cubic gallium phosphide, Sn_P, charge 0, spin 1/2, about C1 symmetry, nucleus: P with 4 Ga at 2.34 to 2.37 Å, 3.94 Å from the atom with the most spin; PBEsol on HSE06 geometries (remark: the isotropic part lacks core polarization; in a test radical the isotropic part was over 25% off the all-electron value); isotropic ³¹P hyperfine coupling constant 25.9 MHz; ³¹P dipolar HFC A_dip (A∥ = A_iso + 2A_dip) 17.8 MHz